Computed values

## trigonal MgCdSeS (P3m1, no. 156), 300 K
r2SCAN+rVV10 results
wavenumber below which modes carry 50% of the heat in a polycrystal with 100 nm grains: 76 cm⁻¹
wavenumber below which modes carry 90% of the heat in a polycrystal with 100 nm grains: 170 cm⁻¹

## CaBiCuS3 (P21/m), holes
HSE06 + spin-orbit coupling results
maximum PF/τ at 300 K: 15 ×10¹⁰ W/(m K² s)
maximum PF/τ at 600 K: 18 ×10¹⁰ W/(m K² s)
maximum PF/τ at 900 K: 20 ×10¹⁰ W/(m K² s)